First-principles data

ordered Cs0.75Rb0.25H (space group Pm-3m, No. 221); DFT-r2SCAN; ΔE_mix vs. Fm-3m RbH and Fm-3m CsH 8.919 meV atom⁻¹
WSiC2 (space group R3m), Al substituting for Si, 1 in 7; DFT-PBEsol; substitutional energy 0.1 eV
SSeZr (space group P-3m1, No. 164), free-standing 2D crystal, 1L; rev-vdW-DF2; theoretical E_g (direct) 1.248 eV
CdCsN2Y (space group P222, No. 16); DFT-PBEsol; hole eff. mass (directional harmonic avg.) 1.189 mₑ; highest zone-center phonon frequency of the computed cell 541.2 cm-1